1. orthorhombic B4Mo2Ti3W in No. 38: DFT (r2SCAN) mean imaginary dielectric constant ε₂ due to interband transitions at wavelengths of 800 to 2500 nm 31
2. C14H28MnN2O12S2 in P-1: r²SCAN+rVV10 N 2p orbital occupancy per atom 3.8, centre of gravity of the occupied N 2p states with respect to the top of the valence band -8.44 eV, H 1s orbital occupancy per atom 0.5, centre of gravity of the occupied H 1s states with respect to the top of the valence band -7.17 eV, Mn 3d orbital occupancy per atom 5.2, centre of gravity of the occupied Mn 3d states with respect to the top of the valence band -1.55 eV
3. tetragonal AlCoFeS4 in No. 91: DFT (r2SCAN) bulk modulus B0 100 GPa
4. hexagonal Al3Hf3NiPdRh in No. 174: DFT (r2SCAN) mean atomic volume 16.5 Å^3/atom
5. orthorhombic Ba4O8RhSb in No. 65, Mössbauer hyperfine parameters of 121Sb: DFT (r2SCAN) δIS (Sb, rel. to InSb) 8.14 mm/s, Sb Mössbauer quadrupole coupling constant e²qQ 4.69 mm/s, Vzz(Sb) -10.7 ×10²¹ V/m², Sb quadrupolar asymmetry parameter ηQ 0.02
6. hexagonal GeS2Ta in No. 194: DFT (r2SCAN) L* value 72, colour parameter a* 0.00, b* (CIELAB color) 9, CIE 1976 a,b chroma 9
7. tetragonal La2Pt3Si4Zr in No. 115: DFT (r2SCAN) average atomic basin volume of lanthanum from Bader analysis 20.8 Å3, average atomic basin volume of zirconium from Bader analysis 14.8 Å3, average atomic basin volume of platinum from Bader analysis 24.9 Å3, average atomic basin volume of silicon from Bader analysis 15.5 Å3
8. monoclinic Au2La6Rh in No. 14: DFT (r2SCAN) mean Bader charge on lanthanum atoms 0.96 e, mean Bader charge on rhodium atoms -1.78 e, mean Bader charge on gold atoms -1.99 e
9. triclinic C7H9BrClNO4 in No. 2: r²SCAN+rVV10 Vzz(N) 2.36 ×10²¹ V/m², N quadrupolar asymmetry parameter ηQ 0.12, N NQCC (absolute value) 1.16 MHz, highest zero-field quadrupole resonance frequency of the N nuclei 0.909 MHz, Vzz(Br) 73.6 ×10²¹ V/m², Br quadrupolar asymmetry parameter ηQ 0.13
10. cubic Al2Ca6FN in No. 225: DFT (r2SCAN) average atomic basin volume of calcium from Bader analysis 15.5 Å3, average atomic basin volume of aluminum from Bader analysis 54.4 Å3, average atomic basin volume of nitrogen from Bader analysis 18.7 Å3, average atomic basin volume of fluorine from Bader analysis 15.1 Å3
11. tetragonal AlGaMgTe4 in No. 82: r²SCAN+rVV10 effective mass of conduction electrons within the a–b plane 0.54 m_e, conduction-band effective mass along c 0.45 m_e
12. MgHf2Ni2 in P4/mbm: DFT (r2SCAN) mean atomic volume 16.7 Å^3/atom
13. orthorhombic Ga3Rh in No. 63: DFT (r2SCAN) bulk modulus B0 113 GPa
14. tetragonal Rh2RuY3 in No. 123: DFT (r2SCAN) density of states at the Fermi level 0.38 per eV per atom
15. triclinic CrMgO7P2 in No. 2: r²SCAN+U G 45.1 GPa, elastic modulus 110 GPa, Poisson's ratio 0.22, crystallographic density Dx 3.21 g/cm³, bulk modulus −V(∂P/∂V) 49.3 GPa, universal elastic anisotropy (AU) 3.0
16. tetragonal Au5BiGa in No. 123: DFT (r2SCAN) shortest Au–Au bond length 2.88 Å, minimum gold–gallium bond distance d_min 2.88 Å, minimum gold–bismuth bond distance d_min 3.02 Å
17. Cs3VCl6 in P21/c: hybrid DFT (HSE06) calculated band gap 3.13 eV
18. orthorhombic AlB4Sc in No. 55: DFT (r2SCAN) formation enthalpy -0.54 eV/atom
19. Tl2FeSnF6 in Pmmn: r²SCAN+U shifted to the HSE06 gap static refractive index n(0) 1.85, electronic contribution to the dielectric constant 3.42, refractive index at 589 nm 1.91, birefringence Δn at long wavelengths 0.081, birefringence (λ = 589 nm) 0.103, photon energy hν at the 1 per micron onset of direct absorption 3.80 eV
20. CaYAuS3 in Cmcm: hybrid DFT (HSE06) calculated direct band gap 2.44 eV, bandgap calculated with spin–orbit coupling (SOC) 2.40 eV, calculated SOC-corrected minimum direct gap 2.40 eV
21. cubic Ga5O12Sc3 in No. 230: r²SCAN shifted to the HSE06 gap static refractive index n(0) 1.95, electronic contribution to the dielectric constant 3.81, refractive index at 589 nm 1.99, Abbe value 41, photon energy hν at the 1 per micron onset of direct absorption 5.65 eV, calculated energy difference ΔE (absorption onset minus band gap) 0.20 eV
22. cubic CuInScY in No. 216: DFT (r2SCAN) mean atomic volume 22.0 Å^3/atom
23. orthorhombic Ru5Ta3 in No. 65: DFT (r2SCAN) formation enthalpy -0.36 eV/atom
24. SrAgSnTe3 in P21/m: r²SCAN+rVV10 mean Bader charge on silver atoms 0.03 e, mean Bader charge on strontium atoms 1.47 e, mean Bader charge on tin atoms 0.83 e, mean Bader charge on tellurium atoms -0.77 e
25. monoclinic BaCuO5Pu in No. 15: hybrid DFT (HSE06) calculated band gap 1.66 eV
26. orthorhombic AlScSi in No. 63: DFT (r2SCAN) elastic tensor component C11 219 GPa, elastic tensor component C12 71.2 GPa, elastic tensor component C13 45.7 GPa, elastic tensor component C22 173 GPa, elastic tensor component C23 42.7 GPa, elastic tensor component C33 227 GPa
27. tetragonal B2GeHf2Ru5 in No. 127: DFT (r2SCAN) mean Bader charge on hafnium atoms 1.74 e, mean Bader charge on ruthenium atoms -0.58 e, mean Bader charge on germanium atoms 0.11 e, mean Bader charge on boron atoms -0.35 e
28. monoclinic Ca2K3O6Os in No. 12: DFT (r2SCAN) splitting between the top valence band and the next same-spin band 0.01 eV
29. RbK2Tl3I6 in C2/m: r²SCAN+rVV10 shifted to the HSE06 gap static refractive index n(0) 2.00, electronic contribution to the dielectric constant 4.01, refractive index at 589 nm 2.09, birefringence Δn at long wavelengths 0.006, birefringence (λ = 589 nm) 0.009, Abbe value 16
30. IrSn in P6/mmm: DFT (r2SCAN) average atomic basin volume of iridium from Bader analysis 20.1 Å3, average atomic basin volume of tin from Bader analysis 19.4 Å3
31. triclinic C28H34CoN4O12 in No. 2: r²SCAN+rVV10 site-projected magnetic moment of Co 2.59 μ_B
32. monoclinic Cl7Na3Ru in No. 8: hybrid DFT (HSE06) calculated direct band gap 1.84 eV